Q: What does r2SCAN on HSE06 geometries give for the P_Si-O_N associate in beta-N4Si3 (charge -1, spin 1/2, on the N site with 3 Si at a mean 1.73 Å, about C1 symmetry, nucleus: Si with 4 N at 1.72 to 1.74 Å, 2.58 Å from the atom with the most spin) (remark: this charge is never the stable one)?
A: The N↑ − N↓ in the atom's Voronoi cell is 0.043 electrons.